Calculated properties

formula & system & theory & remark & result \\
\hline
bare rutile SnO2(110) & ordered monolayer of the alcohol C4H10O (R-OH → RO* + H*, R = butyl, H* on a surface anion) & r2SCAN+rVV10 on rev-vdW-DF2 geometries & not checked against measurements; sensitive to the slab's thickness; a small difference, which magnifies errors; at one density or more, protons moved, so the layer isn't quite the equation's product & reaction energy per additional molecule as coverage goes from 3.11 to 4.66 nm⁻² (negative if favourable) -1.4 eV \\
bare Al(111) & ordered monolayer of the alcohol C10H5F17O (R-OH → RO* + ½ H2, R = 1H,1H,2H,2H-perfluorodecyl) & rev-vdW-DF2 & not checked against measurements; a thicker slab binds a little more weakly; a small difference, which magnifies errors & reaction energy per additional molecule as coverage goes from 2.42 to 2.90 nm⁻² (negative if favourable) -1.2 eV; reaction energy per additional molecule as coverage goes from 2.90 to 3.63 nm⁻² (negative if favourable) -1.6 eV \\